LAK on r²SCAN geometries gives a Ga atom (bonded to 4 O at 1.80 to 1.86 Å) in amorphous InGaZnO4 (defect-free, quenched sample 1) (remark: such values missed their lab check; a learned potential made the glass) a gallium-71 quadrupolar coupling C_Q of 12.2 MHz.
r²SCAN+rVV10 gives SiH₂ adsorbed on the amorphous SiO₂ surface carrying 4.1 OH per square nanometre (adsorbed as the whole molecule, 0.69 per square nanometre) (remark: one small patch, and a learned potential made the glass; the surface is metastable, as it has a lower form; at best metastable, as a reacted form is lower in r2SCAN+rVV10) a surface deformation energy of 0.25 eV, an adsorbate preparation energy of 0.02 eV, an adsorbate-surface interaction energy E_int at the adsorbed geometry of -1.58 eV, a dispersion component of the adsorption energy from the nonlocal correlation functional of -0.16 eV, a ΔZPE of adsorption of 0.14 eV and a largest harmonic wavenumber of the adsorbed species of 2084 1/cm.